When a surface Hf atom (bonded to 6 O, and to O of the adsorbate; 1.6 Å below the adsorbate-free surface's top heavy atom; one of 2 alike) beside the adsorbed product of the step O-H* + MoO2Cl2 → O-MoO2Cl* + HCl on hydroxylated monoclinic HfO2(-111), with 2.3 terminal OH and 2.3 bridging OH per nm² (coverage 0.76 per nm²) is calculated with HSE06 ΔSCF on r2SCAN+rVV10 geometries (remark: its lab check passed, but had no case like this; the product may have lower forms; less sure for a transition metal in a compound), the binding energy offset of the hafnium 4f7/2 photoemission peak from the substrate's own peak is 0.17 eV.